First-principles data

With DFT (r2SCAN), we obtain for AuGaO₅Si in C2/m a computed energy band gap of 2.57 eV. With r2SCANh, we obtain for Li₃Mg₂Ni₂O₈Ru in Cmm2 a computed energy band gap of 1.28 eV.